Fe2Si(11-20) surface [P-3m1, #164], film thickness 7.8 Å by PBEsol+DMFT → largest lasting moment of a d shell in the paramagnet 2.230 μB, largest instantaneous moment of a d shell 2.555 μB